Computed values

formula  system  functional  C-In distance at the transition state (a bond that the reaction forms) [Å]  Br-P distance at the transition state (a bond that the reaction forms) [Å]  C-Br distance at the transition state (a bond that the reaction breaks) [Å]  lower bound on the transition state's imaginary frequency [cm-1]
clean (2×4)-reconstructed (001) surface of InP with mixed dimers  reaction CBr4(g) → CBr3* + Br* (dissociative adsorption; CBr3 goes to the In atom and Br to the P atom) at the two atoms of one dimer (bare In and bare P), 2.77 nm² cell  r²SCAN+rVV10  3.63  2.71  2.26  80